Calculated properties

[transition-state theory with Eckart tunneling on PBE0-D3(BJ)//ωB97X-D3(BJ)] the gas-phase addition Mo((CH3)3CN)2Cl2 + HCl → Mo((CH3)3CNH)((CH3)3CN)Cl3 (remark: not checked against measurements; may be far slower at low pressure): log10(k_∞/cm³ molecule⁻¹ s⁻¹) at 100 °C = -14.1, log10(k_∞/cm³ molecule⁻¹ s⁻¹) at 200 °C = -14.0, log10(k_∞/cm³ molecule⁻¹ s⁻¹) at 300 °C = -13.9, log10(k_∞/cm³ molecule⁻¹ s⁻¹) at 400 °C = -13.8
[transition-state theory with Eckart tunneling on ωB97M-V//ωB97X-D3(BJ)] gas-phase reaction Rh(hfac)(CO)2 + SiH2Cl2 → Rh(SiH2Cl)(hfac)Cl(CO)2, hfac: hexafluoroacetylacetonate (remark: this method missed its lab check on rates; may be far slower at low pressure): log10(k_∞/cm³ molecule⁻¹ s⁻¹) at 100 °C = -28.5, log10(k_∞/cm³ molecule⁻¹ s⁻¹) at 200 °C = -25.7, log10(k_∞/cm³ molecule⁻¹ s⁻¹) at 300 °C = -23.9, log10(k_∞/cm³ molecule⁻¹ s⁻¹) at 400 °C = -22.6
[transition-state theory with Eckart tunneling on PBE0-D3(BJ)//ωB97X-D3(BJ)] the gas-phase protolysis SiHCl2NH2 + NH3 → SiHCl(NH2)2 + HCl (remark: the same calculation in ωB97M-V missed its lab check on rates): log10(k_∞/cm³ molecule⁻¹ s⁻¹) at 100 °C = -16.0, log10(k_∞/cm³ molecule⁻¹ s⁻¹) at 200 °C = -15.6, log10(k_∞/cm³ molecule⁻¹ s⁻¹) at 300 °C = -15.3, log10(k_∞/cm³ molecule⁻¹ s⁻¹) at 400 °C = -15.1
[transition-state theory with Eckart tunneling on ωB97M-V//ωB97X-D3(BJ)] gas-phase abstraction pathway from Al(C2H5)3 + H to Al(CH3CH)(C2H5)2 + H2: log10(k_∞/cm³ molecule⁻¹ s⁻¹) at 100 °C = -12.7, log10(k_∞/cm³ molecule⁻¹ s⁻¹) at 200 °C = -12.2, log10(k_∞/cm³ molecule⁻¹ s⁻¹) at 300 °C = -11.8, log10(k_∞/cm³ molecule⁻¹ s⁻¹) at 400 °C = -11.5
[transition-state theory with Eckart tunneling on ωB97M-V//ωB97X-D3(BJ)] homogeneous gas reaction in which PtF6 and BCl3 swap ligands to yield PtClF5 and BCl2F (remark: not checked against measurements; in ωB97M-V at 300 °C it's limited by collisions, so only an upper bound; overstated, as the saddle lies below the reactants; strong spin-orbit coupling is left out): log10(k_∞/cm³ molecule⁻¹ s⁻¹) at 100 °C = -9.6, log10(k_∞/cm³ molecule⁻¹ s⁻¹) at 200 °C = -9.6, log10(k_∞/cm³ molecule⁻¹ s⁻¹) at 300 °C = -9.5, log10(k_∞/cm³ molecule⁻¹ s⁻¹) at 400 °C = -9.5
[transition-state theory with Eckart tunneling on PBE0-D3(BJ)//ωB97X-D3(BJ)] gas-phase protolysis MoH2Cp2 + HN(CH3)2 → MoH(N(CH3)2)Cp2 + H2 (remark: the same calculation in ωB97M-V missed its lab check on rates): log10(k_∞/cm³ molecule⁻¹ s⁻¹) at 100 °C = -53.3, log10(k_∞/cm³ molecule⁻¹ s⁻¹) at 200 °C = -45.2, log10(k_∞/cm³ molecule⁻¹ s⁻¹) at 300 °C = -39.8, log10(k_∞/cm³ molecule⁻¹ s⁻¹) at 400 °C = -36.0
[transition-state theory with Eckart tunneling on CCSD(T)//ωB97X-D3(BJ)] In(CH3O)2(CH3) + CH3OH → In(CH3O)3 + CH4 (gas-phase protonolysis) (remark: the same calculation in ωB97M-V missed its lab check on rates; its basis overbinds saddles with such heavy atoms, so the barrier is probably too low): log10(k_∞/cm³ molecule⁻¹ s⁻¹) at 100 °C = -23.8, log10(k_∞/cm³ molecule⁻¹ s⁻¹) at 200 °C = -21.9, log10(k_∞/cm³ molecule⁻¹ s⁻¹) at 300 °C = -20.7, log10(k_∞/cm³ molecule⁻¹ s⁻¹) at 400 °C = -19.7
[transition-state theory with Eckart tunneling on ωB97M-V//ωB97X-D3(BJ)] homogeneous gas reaction in which TiH3F and SiH4 swap ligands to yield TiH4 and SiH3F (remark: not checked against measurements): log10(k_∞/cm³ molecule⁻¹ s⁻¹) at 100 °C = -26.4, log10(k_∞/cm³ molecule⁻¹ s⁻¹) at 200 °C = -23.3, log10(k_∞/cm³ molecule⁻¹ s⁻¹) at 300 °C = -21.3, log10(k_∞/cm³ molecule⁻¹ s⁻¹) at 400 °C = -19.8
[transition-state theory with Eckart tunneling on CCSD(T)//ωB97X-D3(BJ)] TaCl5 + HBr → TaBrCl4 + HCl (gas-phase protonolysis) (remark: the same calculation in ωB97M-V missed its lab check on rates; its basis overbinds saddles with such heavy atoms, so the barrier is probably too low): log10(k_∞/cm³ molecule⁻¹ s⁻¹) at 100 °C = -15.7, log10(k_∞/cm³ molecule⁻¹ s⁻¹) at 200 °C = -15.1, log10(k_∞/cm³ molecule⁻¹ s⁻¹) at 300 °C = -14.7, log10(k_∞/cm³ molecule⁻¹ s⁻¹) at 400 °C = -14.4
[transition-state theory with Eckart tunneling on r2SCAN-D4//ωB97X-D3(BJ)] WCl2I3 + HI → WClI4 + HCl (gas-phase protonolysis) (remark: the same calculation in ωB97M-V missed its lab check on rates; strong spin-orbit coupling is left out): log10(k_∞/cm³ molecule⁻¹ s⁻¹) at 100 °C = -16.4, log10(k_∞/cm³ molecule⁻¹ s⁻¹) at 200 °C = -15.9, log10(k_∞/cm³ molecule⁻¹ s⁻¹) at 300 °C = -15.6, log10(k_∞/cm³ molecule⁻¹ s⁻¹) at 400 °C = -15.3
[transition-state theory with Eckart tunneling on r2SCAN-D4//ωB97X-D3(BJ)] SiCl4 + (CH3)2NNH2 → SiCl3NHN(CH3)2 + HCl (gas-phase protonolysis) (remark: the same calculation in ωB97M-V missed its lab check on rates): log10(k_∞/cm³ molecule⁻¹ s⁻¹) at 100 °C = -24.0, log10(k_∞/cm³ molecule⁻¹ s⁻¹) at 200 °C = -22.1, log10(k_∞/cm³ molecule⁻¹ s⁻¹) at 300 °C = -20.9, log10(k_∞/cm³ molecule⁻¹ s⁻¹) at 400 °C = -20.0
[transition-state theory with Eckart tunneling on ωB97M-V//ωB97X-D3(BJ)] InH2F + H2 → InH3 + HF (gas-phase protonolysis) (remark: this method missed its lab check on rates): log10(k_∞/cm³ molecule⁻¹ s⁻¹) at 100 °C = -22.8, log10(k_∞/cm³ molecule⁻¹ s⁻¹) at 200 °C = -20.5, log10(k_∞/cm³ molecule⁻¹ s⁻¹) at 300 °C = -19.0, log10(k_∞/cm³ molecule⁻¹ s⁻¹) at 400 °C = -17.9
[transition-state theory with Eckart tunneling on r2SCAN-D4//ωB97X-D3(BJ) (ωB97X-V for some structures)] homogeneous gas reaction in which WBr5 and Al(CH3)3 swap ligands to yield W(CH3)Br4 and Al(CH3)2Br (remark: not checked against measurements; part of the path wasn't followed, so the barrier may be higher; overstated, as the saddle lies below the reactants; strong spin-orbit coupling is left out): log10(k_∞/cm³ molecule⁻¹ s⁻¹) at 100 °C = -11.0, log10(k_∞/cm³ molecule⁻¹ s⁻¹) at 200 °C = -11.9, log10(k_∞/cm³ molecule⁻¹ s⁻¹) at 300 °C = -12.5, log10(k_∞/cm³ molecule⁻¹ s⁻¹) at 400 °C = -12.8
[transition-state theory with Eckart tunneling on PW6B95-D3(BJ)//ωB97X-D3(BJ)] isolated-molecule (gas-phase) reaction Al(CH3CH(CH3)O)(CH3)(NH2) + NH3 → Al(CH3CH(CH3)O)(NH2)2 + CH4 (remark: the same calculation in ωB97M-V missed its lab check on rates): log10(k_∞/cm³ molecule⁻¹ s⁻¹) at 100 °C = -18.8, log10(k_∞/cm³ molecule⁻¹ s⁻¹) at 200 °C = -17.8, log10(k_∞/cm³ molecule⁻¹ s⁻¹) at 300 °C = -17.0, log10(k_∞/cm³ molecule⁻¹ s⁻¹) at 400 °C = -16.4
[transition-state theory with Eckart tunneling on PW6B95-D3(BJ)//ωB97X-D3(BJ)] formation of IrH(CH3)Cl(CO)2 from IrCl(CO)2 and CH4 by gas-phase oxidative addition (remark: the same calculation in ωB97M-V missed its lab check on rates; may be far slower at low pressure): log10(k_∞/cm³ molecule⁻¹ s⁻¹) at 100 °C = -19.4, log10(k_∞/cm³ molecule⁻¹ s⁻¹) at 200 °C = -18.0, log10(k_∞/cm³ molecule⁻¹ s⁻¹) at 300 °C = -17.0, log10(k_∞/cm³ molecule⁻¹ s⁻¹) at 400 °C = -16.3
[transition-state theory with Eckart tunneling on r2SCAN-D4//ωB97X-D3(BJ)] gas-phase abstraction Ir(Me-amd)(CO)2 + OH → Ir(CH3NC(CH2)NCH3)(CO)2 + H2O, Me-amd: N,N'-dimethylacetamidinate (remark: not checked against measurements; overstated, as the saddle lies below the reactants): log10(k_∞/cm³ molecule⁻¹ s⁻¹) at 100 °C = -9.5, log10(k_∞/cm³ molecule⁻¹ s⁻¹) at 200 °C = -10.3, log10(k_∞/cm³ molecule⁻¹ s⁻¹) at 300 °C = -11.0, log10(k_∞/cm³ molecule⁻¹ s⁻¹) at 400 °C = -11.4
[transition-state theory with Eckart tunneling on ωB97M-V//ωB97X-D3(BJ)] the gas-phase protolysis SiClF2CH3 + HF → SiClF3 + CH4 (remark: this method missed its lab check on rates): log10(k_∞/cm³ molecule⁻¹ s⁻¹) at 100 °C = -34.4, log10(k_∞/cm³ molecule⁻¹ s⁻¹) at 200 °C = -30.0, log10(k_∞/cm³ molecule⁻¹ s⁻¹) at 300 °C = -27.2, log10(k_∞/cm³ molecule⁻¹ s⁻¹) at 400 °C = -25.1
[transition-state theory with Eckart tunneling on PW6B95-D3(BJ)//ωB97X-D3(BJ)] homogeneous gas reaction in which SnH(CH3)3 and BH3 swap ligands to yield SnH2(CH3)2 and BH2CH3 (remark: not checked against measurements): log10(k_∞/cm³ molecule⁻¹ s⁻¹) at 100 °C = -16.2, log10(k_∞/cm³ molecule⁻¹ s⁻¹) at 200 °C = -15.5, log10(k_∞/cm³ molecule⁻¹ s⁻¹) at 300 °C = -15.0, log10(k_∞/cm³ molecule⁻¹ s⁻¹) at 400 °C = -14.7
[transition-state theory with Eckart tunneling on CCSD(T)//ωB97X-D3(BJ)] GeCl2(NH2)2 + NH3 → GeCl(NH2)3 + HCl (gas-phase protonolysis) (remark: the same calculation in ωB97M-V missed its lab check on rates; its basis overbinds saddles with such heavy atoms, so the barrier is probably too low): log10(k_∞/cm³ molecule⁻¹ s⁻¹) at 100 °C = -17.6, log10(k_∞/cm³ molecule⁻¹ s⁻¹) at 200 °C = -16.8, log10(k_∞/cm³ molecule⁻¹ s⁻¹) at 300 °C = -16.3, log10(k_∞/cm³ molecule⁻¹ s⁻¹) at 400 °C = -15.9
[transition-state theory with Eckart tunneling on CCSD(T)//ωB97X-D3(BJ)] homogeneous gas reaction in which MoH(O)2I and SiH4 swap ligands to yield MoH2(O)2 and SiH3I (remark: not checked against measurements; its basis overbinds saddles with such heavy atoms, so the barrier is probably too low): log10(k_∞/cm³ molecule⁻¹ s⁻¹) at 100 °C = -25.4, log10(k_∞/cm³ molecule⁻¹ s⁻¹) at 200 °C = -22.9, log10(k_∞/cm³ molecule⁻¹ s⁻¹) at 300 °C = -21.2, log10(k_∞/cm³ molecule⁻¹ s⁻¹) at 400 °C = -20.0
[transition-state theory with Eckart tunneling on r2SCAN-D4//ωB97X-D3(BJ)] homogeneous gas reaction in which TaH3F2 and SiH4 swap ligands to yield TaH4F and SiH3F (remark: not checked against measurements): log10(k_∞/cm³ molecule⁻¹ s⁻¹) at 100 °C = -27.2, log10(k_∞/cm³ molecule⁻¹ s⁻¹) at 200 °C = -24.3, log10(k_∞/cm³ molecule⁻¹ s⁻¹) at 300 °C = -22.4, log10(k_∞/cm³ molecule⁻¹ s⁻¹) at 400 °C = -21.1
[transition-state theory with Eckart tunneling on PW6B95-D3(BJ)//ωB97X-D3(BJ)] gas-phase protolytic release of EtCpH from (EtCp)Rh(CO)2 by CH3SH, leaving Rh(CH3S)(CO)2, EtCpH: 1-ethylcyclopentadiene (remark: the same calculation in ωB97M-V missed its lab check on rates; part of the path wasn't followed, so the barrier may be higher): log10(k_∞/cm³ molecule⁻¹ s⁻¹) at 100 °C = -25.5, log10(k_∞/cm³ molecule⁻¹ s⁻¹) at 200 °C = -23.3, log10(k_∞/cm³ molecule⁻¹ s⁻¹) at 300 °C = -21.8, log10(k_∞/cm³ molecule⁻¹ s⁻¹) at 400 °C = -20.7
[transition-state theory with Eckart tunneling on r2SCAN-D4//ωB97X-D3(BJ)] the gas-phase protolysis SiH2ClOH + H2O → SiH2(OH)2 + HCl (remark: the same calculation in ωB97M-V missed its lab check on rates): log10(k_∞/cm³ molecule⁻¹ s⁻¹) at 100 °C = -22.9, log10(k_∞/cm³ molecule⁻¹ s⁻¹) at 200 °C = -21.0, log10(k_∞/cm³ molecule⁻¹ s⁻¹) at 300 °C = -19.7, log10(k_∞/cm³ molecule⁻¹ s⁻¹) at 400 °C = -18.8
[transition-state theory with Eckart tunneling on r2SCAN-D4//ωB97X-D3(BJ)] SiCl(CH3)(NH2)2 + NH3 → SiCl(NH2)3 + CH4 (gas-phase protonolysis) (remark: the same calculation in ωB97M-V missed its lab check on rates): log10(k_∞/cm³ molecule⁻¹ s⁻¹) at 100 °C = -34.5, log10(k_∞/cm³ molecule⁻¹ s⁻¹) at 200 °C = -30.5, log10(k_∞/cm³ molecule⁻¹ s⁻¹) at 300 °C = -27.8, log10(k_∞/cm³ molecule⁻¹ s⁻¹) at 400 °C = -25.8